First-principles data

zinc-blende CuCl in F-43m, (110) surface, 3.8 Å film
functional: r2SCAN+D3(BJ)
ionization energy: 4.80 eV

InGa5S6, sheet
functional: DFT-PBE
remark: doubtful
ionization energy: 6.27 eV

Bi5SbTe9, sheet
functional: PBEsol+D3
ionization energy: 5.32 eV

HfS₂, 2D form
functional: DFT-PBEsol
ionization energy: 6.31 eV

OSn in Pmn2₁, 2D form, 2-layer slab
functional: rVV10
ionization energy: 5.31 eV
lab value: OSn (P4/nmm): ionisation energy = 4.65 eV (film, p-type, measured in air, photoelectron spectroscopy in air)

Cd₂SeTe(11-20) surface in R3m, film thickness 6.7 Å
functional: HSE06@PBE
ionization energy: 5.86 eV

S₃Sb₄Se₃, 2D form
functional: HSEsol
remark: doubtful
ionization energy: 6.20 eV

O₂STeZr₂(100) surface in P2₁, film thickness 5.8 Å
functional: DFT (LDA)
ionization energy: 5.26 eV

AlInN₂(110) surface in I-42d, film thickness 5.0 Å
functional: PBE+rVV10L
ionization energy: 5.05 eV

Mg₂O₃Zn(10-10) surface in P-3m1, film thickness 7.8 Å
functional: DFT-PBEsol
ionization energy: 4.06 eV

BiSbTe(11-20) surface in P3m1, film thickness 6.6 Å
functional: DFT-PBEsol
ionization energy: 4.43 eV

InScN2 in P3m1, (11-20) surface, 5.3 Å film
functional: DFT-PBE
ionization energy: 4.44 eV